Simulation summary

the gas-phase reaction Ti(N(CH3)2)4 + C6H5OH → Ti(OC6H5)(N(CH3)2)3 + HN(CH3)2 (second reactant: a molecular model of a phenolic hydroxyl; surface modeled: an oxidised carbon mask, or a resist) was studied in transition-state theory with Eckart tunneling on ωB97M-V//ωB97X-D3(BJ) (remark: not checked against measurements; overstated, as the saddle lies below the reactants), where its log10 of the reaction efficiency k/k$_{coll}$ at 100 °C in the high-pressure limit equals -4.3, its log10 of the reaction efficiency k/k$_{coll}$ at 200 °C in the high-pressure limit equals -4.9, its log10 of the reaction efficiency k/k$_{coll}$ at 300 °C in the high-pressure limit equals -5.2 and its log10 of the reaction efficiency k/k$_{coll}$ at 400 °C in the high-pressure limit equals -5.4.

Within transition-state theory with Eckart tunneling on ωB97M-V//ωB97X-D3(BJ), the gas-phase reaction CH3CH2SH + SiH(OSiH3)3 → H2 + Si(OSiH3)3(SCH2CH3) (second reactant: a molecular model of a hydride; surface modeled: silica) (remark: not checked against measurements) is found to have a log10 of the reaction efficiency k/k$_{coll}$ at 100 °C in the high-pressure limit of -33.0, a log10 of the reaction efficiency k/k$_{coll}$ at 200 °C in the high-pressure limit of -27.6, a log10 of the reaction efficiency k/k$_{coll}$ at 300 °C in the high-pressure limit of -24.0 and a log10 of the reaction efficiency k/k$_{coll}$ at 400 °C in the high-pressure limit of -21.4.